Calculated properties

1. CsSm(CO3)2 (C2/c), interstitial H, in the growth that favours it most: r²SCAN with HSE06 band edges defect formation energy with E_F halfway between the VBM and CBM 1.28 eV
2. Y3O4Br (Cmcm), C on O's site, site 8f at 0 0.27 0.09: r²SCAN with HSE06 band edges (remark: further charges may be stable) (+/0) donor level above the valence band 3.24 eV, (+/0) donor level below the conduction band 2.53 eV, (0/-) acceptor level above the valence band 3.41 eV, (0/-) acceptor level below the conduction band 2.37 eV, (-/2-) double acceptor level above the valence band 4.18 eV, (-/2-) double acceptor level below the conduction band 1.60 eV
3. tetragonal perovskite monostrontium ruthenate (I4/mcm), isolated Sb impurity: DFT (r2SCAN) (remark: it replaces Ru) dissolution energy at saturation 0.68 eV, relaxation volume ΔV_rel 4.6 Å³ per solute atom
4. NdBO3 (Pnma), (101) surface, ending in 2 O over Nd: DFT (r2SCAN) (remark: 4f levels left out) E − E_VBM of occupied surface states 0.29 eV, surface LUMO depth below the bulk conduction band minimum 0.27 eV, tensile surface stress τ averaged over in-plane directions 0.2 N/m
5. BaNiIn(100) surface (C2/m), top layer In, then Ba: DFT (r2SCAN) E_surf 0.5 J m⁻²
6. monoclinic hafnium(IV) oxide, complex of a substitutional lanthanum impurity at the hafnium site and a substitutional aluminum impurity at the hafnium site: DFT (r2SCAN) (remark: the host may rearrange around Al_Hf–La_Hf(+1); a lower state of Al_Hf–La_Hf(+1) may be missing; the host may rearrange around Al_Hf–La_Hf(0)) (+/0) donor level above the valence band -0.39 eV
7. Cu2MgSiSe4 (Pmn2_1), substitutional fluorine impurity at the selenium site, 4b (0.23 0.84 0.87), allowed μ_i giving the lowest defect E_form: r²SCAN with HSE06 band edges defect formation energy at the valence band maximum (q = +1) 1.36 eV, defect formation energy at the valence band maximum (q = -1) 3.81 eV
8. Cu2CdSnTe3Se (Cm), (001) surface, ending in half a plane of Cu over TeSe, from the bulk band edges: hybrid DFT (HSE06) E_vac − E_VBM 5.2 eV
9. chalcopyrite magnesium silicon diphosphide (I-42d), native phosphorus interstitial, growth conditions giving the lowest defect formation energy: r²SCAN with HSE06 band edges defect formation energy with E_F halfway between the VBM and CBM 2.54 eV
10. KTaS5 (P21/c), As on S's site, site 4e at 0.45 0.08 0.05: hybrid DFT (HSE06) (+/0) donor level above the valence band 0.67 eV, (+/0) donor level below the conduction band 1.76 eV, (0/-) acceptor level above the valence band 1.24 eV, (0/-) acceptor level below the conduction band 1.18 eV
11. AgCuAl2Te4 (I-42m), interstitial Te: r²SCAN+rVV10 with HSE06 band edges unpaired electron count at charge +1 1, unpaired electron count at charge 0 0.00
12. Ag2HgSnSe4 (Pmn21), Ni on Sn's site, in the growth that favours it most: r²SCAN+rVV10 with HSE06 band edges defect formation energy at the valence band maximum (q = +2) 1.87 eV, defect formation energy at the valence band maximum (q = +1) 1.27 eV, defect formation energy at the valence band maximum (q = -1) 1.60 eV, defect formation energy at the valence band maximum (q = -2) 2.47 eV